DFT results

compound	symmetry	case	functional	remark	defect formation enthalpy ΔHf [eV]
CuNb₂C	P6₃/mmc, no. 194	neutral copper monovacancy (V_Cu), 32-atom supercell, referenced to the pure elements	OFR2	doubtful: it includes the strain energy of another functional's geometry	1.23
Al₂AsSb	R-3m, no. 166	neutral interstitial hydrogen (Hᵢ), 28-atom supercell, referenced to the pure elements	r2SCAN+SOC	doubtful: it includes the strain energy of another functional's geometry	0.86